DFT results

| Formula | Space group | Method | Polycrystalline transverse sound velocity [km s⁻¹] | Debye temperature from elastic constants [K] |
|---|---|---|---|---|
| Mg2Ge2PSb2As | C2 | r²SCAN | 2.474 | 273.8 |
| Sr2Ir2Si5Ge | Amm2 | PET-MAD-S 1.6 (machine-learned potential) | 2.668 | 334.2 |
| CsK2InF4 | Cm | r²SCAN | 1.369 | 161.4 |
| Fe6Co5NiPt2 | Amm2 | EAM (force field) | 2.565 | 380.2 |
| Al4Si2SeS | I-4 | MACE-MPA-0 (machine-learned potential) | 3.217 | 380.6 |
| Sc2Se2Te | Immm | GGA-PBEsol | 2.492 | 278.0 |
| Ti5V3N2 | I4/mmm | GGA-PBEsol | 4.282 | 602.2 |
| Ag12In3Au | Fmm2 | MACE-MPA-0 (machine-learned potential) | 1.494 | 188.5 |